Computed values

With r²SCAN, we obtain for the Fe1 Si2 Zr2 (100) surface (P4/mbm) (film thickness 9.2 Å) a mean distance to the nearest neighbour of 2.475 Å, a distance between the film's outermost nuclei of 8.297 Å and a shortest distance between two atoms of 2.277 Å.
With GGA-PBEsol, we obtain for a (100)-oriented film of Ag8 Ge1 (t ≈ 9 Å, outermost Ag atoms replaced with Li) a mean distance to the nearest neighbour of 2.695 Å, a height between the outermost atoms of 6.847 Å and a distance from a replaced site to the nearest atom of the rest of the film of 2.653 Å.
Calculations on the Al3 Ca3 Pt1 Sn2 (10-10) surface (P-62m) (film thickness 6.3 Å) with r²SCAN yield a mean distance to the nearest neighbour of 2.814 Å, a distance between the film's outermost nuclei of 5.155 Å and a shortest distance between two atoms of 2.628 Å.
Calculations on the Ag3 F2 S1 (010) surface (Immm) (film thickness 7.3 Å) with r²SCAN yield a mean distance to the nearest neighbour of 2.388 Å, a distance between the film's outermost nuclei of 5.369 Å and a shortest distance between two atoms of 2.253 Å.
With GGA-PBEsol, we obtain for the Fe2 S2 Tl1 (100) surface (I4/mmm) (film thickness 7.3 Å) a mean distance to the nearest neighbour of 2.283 Å, a distance between the film's outermost nuclei of 5.916 Å and a shortest distance between two atoms of 2.097 Å.
Calculations on a (100)-oriented film of Co1 Rh2 W1 (t_film ≈ 8 Å, surface ∥ parent {0001}_hex, Cu replacing the outermost Co) with GGA-PBEsol yield a mean distance to the nearest neighbour of 2.522 Å, a height between the outermost atoms of 6.579 Å and a distance from a replaced site to the nearest atom of the rest of the film of 2.627 Å.
With r²SCAN, we obtain for the Ba3 Ge2 In2 (100) surface (Immm) (film thickness 8.9 Å) a mean distance to the nearest neighbour of 3.054 Å, a distance between the film's outermost nuclei of 8.080 Å and a shortest distance between two atoms of 2.600 Å.
Calculations on a (110)-oriented film of Al2 Co1 Fe1 (t ≈ 8 Å, outermost Co atoms replaced with Ni) with GGA-PBEsol yield a mean distance to the nearest neighbour of 2.439 Å, a height between the outermost atoms of 6.232 Å and a distance from a replaced site to the nearest atom of the rest of the film of 2.421 Å.
With r2SCAN+D3(BJ), we obtain for a two-dimensional (2D) nanosheet of ordered Hf0.5Zr0.5S1.25Te0.75 (Pm) (2 monolayers) a mean distance to the nearest neighbour of 2.630 Å, a height between the outermost atoms of 10.41 Å and a mean spacing of the layers of 6.480 Å.
Calculations on the Co1 Ge1 W1 (10-10) surface (P-62m) (film thickness 20.7 Å) with r²SCAN yield a mean distance to the nearest neighbour of 2.404 Å, a distance between the film's outermost nuclei of 19.93 Å and a shortest distance between two atoms of 2.279 Å.
With r²SCAN, we obtain for the C1 N4 Ti5 (110) surface (I4/mmm) (film thickness 6.3 Å) a mean distance to the nearest neighbour of 2.059 Å, a distance between the film's outermost nuclei of 4.434 Å and a shortest distance between two atoms of 1.982 Å.
Calculations on a (10-10)-oriented film of La3 Ni1 Pt2 Sn3 (roughly 13 angstroms thick, using the ordered phase's crystallographic axes, outermost lanthanum atoms replaced by lutetium) with GGA-PBEsol yield a mean distance to the nearest neighbour of 2.810 Å, a height between the outermost atoms of 11.12 Å and a distance from a replaced site to the nearest atom of the rest of the film of 2.786 Å.
With r²SCAN, we obtain for the Co2 Cu1 Pt2 (010) surface (Imm2) (film thickness 7.2 Å) a mean distance to the nearest neighbour of 2.469 Å, a distance between the film's outermost nuclei of 5.694 Å and a shortest distance between two atoms of 2.414 Å.
With r²SCAN, we obtain for the (110) surface of Ta2MnFe (P4/mmm) (4.3 Å film) a mean distance to the nearest neighbour of 2.506 Å, a distance between the film's outermost nuclei of 2.267 Å and a shortest distance between two atoms of 2.491 Å.
With r²SCAN, we obtain for the Hf1 Pd1 Rh1 Sn1 (110) surface (F-43m) (film thickness 9.2 Å) a mean distance to the nearest neighbour of 2.699 Å, a distance between the film's outermost nuclei of 7.115 Å and a shortest distance between two atoms of 2.630 Å.
With HSE, we obtain for the Cl6 Co1 Li1 Rb2 (11-20) surface (P-3m1) (film thickness 13.7 Å) a mean distance to the nearest neighbour of 2.485 Å, a distance between the film's outermost nuclei of 13.45 Å and a shortest distance between two atoms of 2.235 Å.
Calculations on the (101) surface of V8Cr (I4/mmm) (5.6 Å film) with r²SCAN yield a mean distance to the nearest neighbour of 2.390 Å, a distance between the film's outermost nuclei of 4.416 Å and a shortest distance between two atoms of 2.302 Å.
Calculations on the Bi1 Cu1 S3 Sr1 (001) surface (P2_1/m) (film thickness 8.4 Å) with r²SCAN yield a mean distance to the nearest neighbour of 2.563 Å, a distance between the film's outermost nuclei of 6.004 Å and a shortest distance between two atoms of 2.296 Å.
Calculations on a two-dimensional (2D) nanosheet of Co1 Pt3 Se8 (R-3m) (2 monolayers) with r2SCAN+rVV10 yield a mean distance to the nearest neighbour of 2.427 Å, a height between the outermost atoms of 8.185 Å and a mean spacing of the layers of 5.497 Å.
Calculations on a two-dimensional (2D) nanosheet of Si1 Ta1 Te1 (P4/nmm) (3 monolayers) with r2SCAN+D3(BJ) yield a mean distance to the nearest neighbour of 2.661 Å, a height between the outermost atoms of 27.00 Å and a mean spacing of the layers of 10.10 Å.
Calculations on the ordered Cd0.4Hg0.2Zn0.4S (010) surface (Cm) (film thickness 7.9 Å) with HSE yield a mean distance to the nearest neighbour of 2.374 Å, a distance between the film's outermost nuclei of 6.538 Å and a shortest distance between two atoms of 2.272 Å.
With r²SCAN, we obtain for the In1 Pt3 Rh1 (001) surface (Cmcm) (film thickness 7.9 Å) a mean distance to the nearest neighbour of 2.734 Å, a distance between the film's outermost nuclei of 6.404 Å and a shortest distance between two atoms of 2.702 Å.
Calculations on a two-dimensional (2D) nanosheet of S5 Te1 Zr3 (P31m) (1-layer slab) with HSE06+D3 yield a mean distance to the nearest neighbour of 2.596 Å, a height between the outermost atoms of 3.309 Å and a lattice constant a of 6.438 Å.
Calculations on the Ru2 Ta3 W1 (101) surface (P4/mmm) (film thickness 12.0 Å) with r²SCAN yield a mean distance to the nearest neighbour of 2.645 Å, a distance between the film's outermost nuclei of 10.75 Å and a shortest distance between two atoms of 2.496 Å.
With HSE, we obtain for the Ge3 O8 Zn2 (100) surface (C2/m) (film thickness 14.4 Å) a mean distance to the nearest neighbour of 1.878 Å, a distance between the film's outermost nuclei of 12.49 Å and a shortest distance between two atoms of 1.846 Å.
Calculations on a (100)-oriented film of Nb1 Pt1 (t ≈ 9 Å, outermost Nb atoms replaced with V) with GGA-PBEsol yield a mean distance to the nearest neighbour of 2.626 Å, a height between the outermost atoms of 6.753 Å and a distance from a replaced site to the nearest atom of the rest of the film of 2.610 Å.
Calculations on the Ag1 Mn1 Zn1 (100) surface (P4/nmm) (film thickness 4.2 Å) with GGA-PBEsol (remark: doubtful: the cell's symmetry or starting geometry may have kept it from a lower structure) yield a mean distance to the nearest neighbour of 2.407 Å, a distance between the film's outermost nuclei of 3.238 Å and a shortest distance between two atoms of 1.849 Å.
Calculations on the (110) surface of MnRhTe (F-43m) (6.4 Å film) with GGA-PBEsol yield a mean distance to the nearest neighbour of 2.557 Å, a distance between the film's outermost nuclei of 4.603 Å and a shortest distance between two atoms of 2.467 Å.
Calculations on the (11-20) surface of Ga2Al3PAs4 (R3m) (4.0 Å film) with HSE yield a mean distance to the nearest neighbour of 2.364 Å, a distance between the film's outermost nuclei of 2.507 Å and a shortest distance between two atoms of 2.287 Å.
With HSE, we obtain for the Br10 Ni1 Y6 (001) surface (P-1) (film thickness 8.3 Å) a mean distance to the nearest neighbour of 2.766 Å, a distance between the film's outermost nuclei of 7.632 Å and a shortest distance between two atoms of 2.559 Å.
With GGA-PBEsol, we obtain for the Cr1 O4 Pr1 (100) surface (I4_1/amd) (film thickness 7.2 Å) a mean distance to the nearest neighbour of 1.794 Å, a distance between the film's outermost nuclei of 6.103 Å and a shortest distance between two atoms of 1.652 Å.
With HSE, we obtain for the (11-20) surface of Mg2Cd2S3Te (R3m) (10.5 Å film) a mean distance to the nearest neighbour of 2.488 Å, a distance between the film's outermost nuclei of 9.531 Å and a shortest distance between two atoms of 2.373 Å.